First-principles data

According to r2SCAN+rVV10, RuCpEt(CO)2 adsorbed on hydroxylated anatase TiO2(001), with 4.7 terminal OH per nm² (molecular adsorbate, areal density 0.78 nm⁻²) (remark: the real surface's reconstruction is left out) has an E_def,surf of 0.03 eV, an E(adsorbate in adsorbed geometry) − E(relaxed free adsorbate) of 0.02 eV, a ΔE_int of the deformed adsorbate and slab of -0.86 eV and a dispersion component of the adsorption energy from the nonlocal correlation functional of -0.49 eV.
According to r2SCAN+rVV10, C2H2 adsorbed on Si(100)-(2×1), with one OH and one H on each dimer, and every OH on the same side of the row (coverage 0.85 per nm², intact) (remark: at best metastable, as a reacted form is lower in r2SCAN+rVV10) has an E_def,surf of 0.05 eV, an E(adsorbate in adsorbed geometry) − E(relaxed free adsorbate) of 0.00 eV, a ΔE_int of the deformed adsorbate and slab of -0.40 eV, a dispersion component of the adsorption energy from the nonlocal correlation functional of -0.11 eV, a ΔE_ZPE on adsorption of 0.03 eV and a highest harmonic ν̃ of the adsorbate of 3473 cm⁻¹.
At the r2SCAN+rVV10 level, SiH2(NMe2)2 adsorbed on Ru(0001), with a full layer of H in fcc hollows (molecular adsorbate, areal density 0.99 nm⁻²) shows an E_def,surf of 0.01 eV, an E(adsorbate in adsorbed geometry) − E(relaxed free adsorbate) of 0.05 eV, a ΔE_int of the deformed adsorbate and slab of -0.70 eV and a dispersion component of the adsorption energy from the nonlocal correlation functional of -0.49 eV.
According to r2SCAN+rVV10, CHF3 adsorbed on α-cristobalite SiO2(101) with 2.4 OSiMe3 and 2.4 OH per nm² (coverage 0.61 per nm², intact) (remark: one of several forms of this termination) has an E_def,surf of 0.02 eV, an E(adsorbate in adsorbed geometry) − E(relaxed free adsorbate) of 0.00 eV, a ΔE_int of the deformed adsorbate and slab of -0.43 eV, a dispersion component of the adsorption energy from the nonlocal correlation functional of -0.25 eV, a ΔE_ZPE on adsorption of 0.03 eV and a highest harmonic ν̃ of the adsorbate of 3148 cm⁻¹.
At the r2SCAN+rVV10 level, NH adsorbed on a bare TiN(100) slab (molecular adsorbate, areal density 0.86 nm⁻²) (remark: the program warned about an electronic state; a bond of the surface opens) shows an E_def,surf of 1.69 eV, an E(adsorbate in adsorbed geometry) − E(relaxed free adsorbate) of 0.02 eV, a ΔE_int of the deformed adsorbate and slab of -5.68 eV, a dispersion component of the adsorption energy from the nonlocal correlation functional of -0.06 eV, a ΔE_ZPE on adsorption of 0.15 eV and a highest harmonic ν̃ of the adsorbate of 3574 cm⁻¹.
At the r2SCAN+rVV10 level, GaMe3 adsorbed on Ge(100)-(2×1), with one H on each dimer atom (molecular adsorbate, areal density 0.78 nm⁻²) (remark: at best metastable, as a reacted form is lower in r2SCAN+rVV10) shows an E_def,surf of 0.02 eV, an E(adsorbate in adsorbed geometry) − E(relaxed free adsorbate) of 0.03 eV, a ΔE_int of the deformed adsorbate and slab of -0.57 eV and a dispersion component of the adsorption energy from the nonlocal correlation functional of -0.32 eV.
At the r2SCAN+rVV10 level, tricarbonyl(2,3-dimethylbutadiene)ruthenium adsorbed on amorphous Si3N4 with 4.3 NH2 and 4.3 NH per nm² (molecular adsorbate, areal density 0.86 nm⁻²) (remark: one small patch, and a learned potential made the glass; the surface is metastable, as it has a lower form) shows an E_def,surf of 0.02 eV, an E(adsorbate in adsorbed geometry) − E(relaxed free adsorbate) of 0.01 eV, a ΔE_int of the deformed adsorbate and slab of -0.75 eV and a dispersion component of the adsorption energy from the nonlocal correlation functional of -0.47 eV.
At the r2SCAN+rVV10 level, N₂H₄ on a (2×1)-O overlayer at threefold hollows on W(110), θ_O = 1/2 ML (molecular adsorbate, areal density 0.88 nm⁻²) shows an E_def,surf of 0.39 eV, an E(adsorbate in adsorbed geometry) − E(relaxed free adsorbate) of 0.35 eV, a ΔE_int of the deformed adsorbate and slab of -2.42 eV, a dispersion component of the adsorption energy from the nonlocal correlation functional of -0.34 eV, a ΔE_ZPE on adsorption of 0.11 eV and a highest harmonic ν̃ of the adsorbate of 3493 cm⁻¹.
At the r2SCAN+rVV10 level, EtCOOH adsorbed on fluorinated α-Al2O3(0001), with 15.3 bridging F per nm² (molecular adsorbate, areal density 0.73 nm⁻²) shows an E_def,surf of 0.01 eV, an E(adsorbate in adsorbed geometry) − E(relaxed free adsorbate) of 0.00 eV, a ΔE_int of the deformed adsorbate and slab of -0.38 eV and a dispersion component of the adsorption energy from the nonlocal correlation functional of -0.25 eV.
According to r2SCAN+rVV10, SiMe2Cl2 adsorbed on bare Ir(111) (coverage 0.98 per nm², intact) (remark: at best metastable, as a reacted form is lower in r2SCAN+rVV10) has an E_def,surf of 0.04 eV, an E(adsorbate in adsorbed geometry) − E(relaxed free adsorbate) of 0.06 eV, a ΔE_int of the deformed adsorbate and slab of -0.80 eV and a dispersion component of the adsorption energy from the nonlocal correlation functional of -0.50 eV.
According to r2SCAN+rVV10, CH₂F₂ adsorbed at the fluorinated (-111) face of monoclinic HfO₂, 18.3 F per square nanometre (molecular adsorbate, areal density 0.76 nm⁻²) (remark: the surface is metastable, as it has a lower form) has an E_def,surf of 0.23 eV, an E(adsorbate in adsorbed geometry) − E(relaxed free adsorbate) of 0.08 eV, a ΔE_int of the deformed adsorbate and slab of -0.84 eV, a dispersion component of the adsorption energy from the nonlocal correlation functional of -0.22 eV, a ΔE_ZPE on adsorption of 0.04 eV and a highest harmonic ν̃ of the adsorbate of 3172 cm⁻¹.
According to r2SCAN+rVV10, Mo(CO)₆ precursor or reactant on an unpassivated cubic TaN (100) surface, distorted (molecular adsorbate, areal density 0.65 nm⁻²) (remark: a lower magnetic state wasn't used; the thin slab distorts; the surface is metastable, as it has a lower form) has an E_def,surf of 3.16 eV, an E(adsorbate in adsorbed geometry) − E(relaxed free adsorbate) of 4.03 eV, a ΔE_int of the deformed adsorbate and slab of -10.67 eV and a dispersion component of the adsorption energy from the nonlocal correlation functional of -0.95 eV.
At the r2SCAN+rVV10 level, acetylacetone (enol) adsorbed on bare hexagonal La2O3(0001) (molecular adsorbate, areal density 0.83 nm⁻²) (remark: at best metastable, as a reacted form is lower in r2SCAN+rVV10) shows an E_def,surf of 1.18 eV, an E(adsorbate in adsorbed geometry) − E(relaxed free adsorbate) of 2.14 eV, a ΔE_int of the deformed adsorbate and slab of -4.78 eV and a dispersion component of the adsorption energy from the nonlocal correlation functional of -0.52 eV.
According to r2SCAN+rVV10, adsorbed N₂ on bare Ti(0001) (molecular adsorbate, areal density 0.84 nm⁻²) (remark: the slab's magnetism is unchecked; the slab's magnetism is probably much exaggerated) has an E_def,surf of 0.41 eV, an E(adsorbate in adsorbed geometry) − E(relaxed free adsorbate) of 2.65 eV, a ΔE_int of the deformed adsorbate and slab of -6.92 eV, a dispersion component of the adsorption energy from the nonlocal correlation functional of -0.18 eV, a ΔE_ZPE on adsorption of 0.05 eV and a highest harmonic ν̃ of the adsorbate of 1137 cm⁻¹.
According to r2SCAN+rVV10, SiMe3(NMe2) adsorbed on Si0.5Ge0.5(100)-(2×1), with one H on each dimer atom (molecular adsorbate, areal density 0.82 nm⁻²) (remark: one random arrangement of the alloy) has an E_def,surf of 0.00 eV, an E(adsorbate in adsorbed geometry) − E(relaxed free adsorbate) of 0.02 eV, a ΔE_int of the deformed adsorbate and slab of -0.49 eV and a dispersion component of the adsorption energy from the nonlocal correlation functional of -0.35 eV.
At the r2SCAN+rVV10 level, PH₃ adsorbed on a bare AlN(10-10) slab (molecular adsorbate, areal density 1.08 nm⁻²) shows an E_def,surf of 0.15 eV, an E(adsorbate in adsorbed geometry) − E(relaxed free adsorbate) of 0.10 eV, a ΔE_int of the deformed adsorbate and slab of -1.38 eV, a dispersion component of the adsorption energy from the nonlocal correlation functional of -0.18 eV, a ΔE_ZPE on adsorption of 0.10 eV and a highest harmonic ν̃ of the adsorbate of 2493 cm⁻¹.
According to r2SCAN+rVV10, HfCp(NMe2)3 adsorbed on bare Mo(110) (coverage 0.89 per nm², intact) has an E_def,surf of 0.54 eV, an E(adsorbate in adsorbed geometry) − E(relaxed free adsorbate) of 2.02 eV, a ΔE_int of the deformed adsorbate and slab of -5.82 eV and a dispersion component of the adsorption energy from the nonlocal correlation functional of -1.42 eV.
According to r2SCAN+rVV10, thiophene adsorbed on bare α-MoO3(010) (molecular adsorbate, areal density 0.77 nm⁻²) (remark: the gap nearly closes, so it's sensitive to the cell and method) has an E_def,surf of 0.01 eV, an E(adsorbate in adsorbed geometry) − E(relaxed free adsorbate) of 0.00 eV, a ΔE_int of the deformed adsorbate and slab of -0.37 eV and a dispersion component of the adsorption energy from the nonlocal correlation functional of -0.23 eV.
At the r2SCAN+rVV10 level, atomic H adsorbed on bare GaAs(110) (coverage 0.74 per nm²) shows an E_def,surf of 1.28 eV, a ΔE_int of the deformed adsorbate and slab of -2.94 eV, a dispersion component of the adsorption energy from the nonlocal correlation functional of -0.02 eV, a ΔE_ZPE on adsorption of 0.20 eV and a highest harmonic ν̃ of the adsorbate of 2170 cm⁻¹.